Calculated properties

SiO2 in P41212 (α-cristobalite structure, in tension along [001], other stresses relaxed) was studied in DFT-r2SCAN (remark: past the peak, where the crystal may have given way; past the first instability in r2SCAN), where its deformation energy ΔE at 52.5% strain in tension equals 1095.1 meV/atom.
The removal of one surface atom as AsF3(g) on GaAs (110) surface, bare before adsorption, with 11.8 × 10¹⁴ F atoms/cm² adsorbed (1.35 nm² supercell) was studied in r2SCAN+rVV10 (remark: not checked against measurements; a rebuilt layer, which a real surface needn't reach; an upper bound), where its E_removal (easiest site found, any ligands from the surface) equals 3.78 eV.
Within DD-PBE0 on HSE06 geometries, Y on Hf's site next to interstitial H in HfSiO4 in I41/amd (charge +1, spin 1/2, about C1 symmetry) is found to have a total hydrogen spin population of 0.00 electrons, a total hafnium spin population of -0.02 electrons, a total oxygen spin population of 1.03 electrons, a total silicon spin population of -0.01 electrons and a total yttrium spin population of 0.00 electrons.
the ligand redistribution MoH2Cl2(g) + SiH4(g) → MoH3Cl(g) + SiH3Cl(g) was studied in r2SCAN-D4 on a saddle from the learned potential OrbMol-v2 (remark: not checked against measurements; DFT didn't confirm this saddle), where its E(TS) − E(separated reactants), triplet path equals 44.9 kJ mol⁻¹.
Within PBE0-D3(BJ)//ωB97X-D3(BJ), the gas-phase addition of H2S to rhodium mono(acetylacetonate) affording RhH(acac)(SH) (acac: acetylacetonate) (remark: the same calculation in ωB97M-V missed its lab check on activation energies; a ground state's spin is unsure; part of the path wasn't followed, so the barrier may be higher) is found to have a transition-state enthalpy at 298 K relative to the separated reactants, triplet path of -85.9 kJ mol⁻¹.
The 48 Ga atoms in amorphous Ga-Zn oxide (Ga:Zn = 2:1) (defect-free, quenched sample 4) was studied in DFT-r2SCAN (remark: not checked against measurements; a learned potential made the glass), where its average initial-state Ga 1s binding energy shift of the 39 atoms coordinated by 4 O, relative to the average over all Ga atoms equals -0.01 eV and its average initial-state Ga 1s binding energy shift of the 9 atoms coordinated by 5 O, relative to the average over all Ga atoms equals 0.06 eV.
Within vdW-DF2, EtSH adsorbed on bare Nb(110) (coverage 0.81 per nm², intact) (remark: the same calculation in r2SCAN+rVV10 missed its lab check; at best metastable, as a reacted form is lower in r2SCAN+rVV10) is found to have an adsorbate binding energy Eb (more negative = stronger binding) of -1.04 eV.
An O atom (bonded to 1 In and 3 Ga; 3.55 Å from the defect) at an O vacancy holding two H (charge +2; as one H on metal and a hydroxyl; the missing O was bonded to 2 In and 1 Ga; nearest metals Ga at 1.7 Å, In at 2.3 Å, In at 2.9 Å, In at 3.3 Å and Zn at 3.4 Å) in In-Ga-Zn oxide (amorphous, 3:1:1 metal atomic ratio) was studied in DFT-r2SCAN (remark: such values missed their lab check; a learned potential made the glass; includes a lasting rearrangement of the glass), where its ¹⁷O quadrupolar coupling constant C_Q equals -2.78 MHz and its EFG asymmetry parameter η equals 0.54.
Nd-doped tetragonal (P42/nmc) HfO2 with Nd on 6.25% of cation sites and compensating vacancies on 1.56% of O sites (coherent with the (001) plane of the polar phase at 0% biaxial strain, in its own most stable orientation, one SQS supercell (Hf30Nd2O63)) was studied in DFT (LDA) (remark: not checked against measurements; the tetragonal cell is distorted, and is tetragonal only on average), where its ⟨ε∞⟩ equals 5.14.
Within r2SCAN+rVV10, V_O near the interfaces of SiO2 on polar-terminated Al0.25Ga0.75N (1.1 Å into the amorphous SiO2 from interface 2, the N face, (000-1), of Al0.25Ga0.75N against SiO2, total charge 0, reaction: Si-Si + H2O → Si-OH + H-Si) (remark: one path at one site in one model; the bonds that change differ from those named; an end point may not be fully relaxed; the reactants have a lower arrangement; not checked against measurements) is found to have a relative energy of the initial state (zero: separated neutral site and H2O gas molecule) of -0.58 eV.
Within DFT-r2SCAN, the C-C pair (C_As–C_As) in cubic boron arsenide (charge 0, Cs symmetry, local vibrational mode: the 8th highest of 12 found about its light atoms, in a phonon gap) (remark: the structure may be metastable in r2SCAN; further local modes may be missing) is found to have a fraction of the mode's kinetic energy on the defect C atom that is closer to its nearest B of 0.30, a mode KE fraction on one B (1.59 Å from defect C) of 0.20, a greater of the fractional contributions to the mode kinetic energy from the 2 B neighbours 1.73 Å away from the C of the defect of 0.11, a mode KE fraction on one B at 1.73 Å from defect C (lower of 2 values) of 0.10, a fraction of the mode's kinetic energy on the defect C atom that is farther from its nearest B of 0.04 and a mode KE fraction on one B (1.63 Å from defect C) of 0.03.
Within DD-RSH-CAM, a Nb substitutional on Mg in MgZn7Se8 in F-43m (ordered alloy) (remark: less sure for a partly filled d or f shell; a charge may not be stable) is found to have a (2+/3+) defect level above the top of the valence band of 0.21 eV and a (2+/3+) defect level below the bottom of the conduction band of 2.99 eV.
Within DD-PBE0 on HSE06 geometries, the W-La pair (W_Hf–La_Hf) in monoclinic hafnium oxide in P21/c (charge -1, spin 1, about C1 symmetry, nucleus: Hf with 7 O at 2.04 to 2.24 Å, 3.38 Å from the atom with the most spin) is found to have an atomic spin population (Voronoi partitioning) of 0.006 electrons.
Within TASK, oxygen interstitial near the heterointerface of an amorphous SiO2 film on amorphous InGaZnO4 (InGaZnO4 (amorphous), 5.7 Å in from interface 1, first coordination shell 1 In + 1 O + 1 Zn at defect charge +2 vs. 2 Ga + 1 In + 1 Zn at -2) (remark: one site in one model; a metastable level in HSE06; the glass itself may hold the carrier; not converged with the cell's size; an unsure charge correction; its depth differs with its charge; the same calculation in HSE06 missed its lab check) is found to have a (+2/+1) charge transition level above the VBM of amorphous InGaZnO4 of 0.26 eV.
Within r2SCAN on HSE06 geometries, an Au substitutional on Ga in wurtzite gallium nitride in P63mc (charge -1, spin 1/2, about C3v symmetry, nucleus: N with 4 Ga at 1.96 Å, 3.2 Å from the atom with the most spin) (remark: in a test radical the isotropic part was over 25% off the all-electron value) is found to have a ¹⁴N Fermi contact hyperfine constant of 9.72 MHz and a ¹⁴N anisotropic hyperfine constant b (A∥ = a + 2b) of 0.79 MHz.
Within DFT-PBEsol, W at the Σ9 (221)[1-10] symmetric tilt grain boundary in bcc Mo (1.12 solute atoms per nm²) (remark: the same calculation in r2SCAN missed its lab check; the solute's site lies off the boundary plane) is found to have a segregation energy at the most stable site, relative to the most stable site in bulk Mo (negative = bound) of 0.00 eV.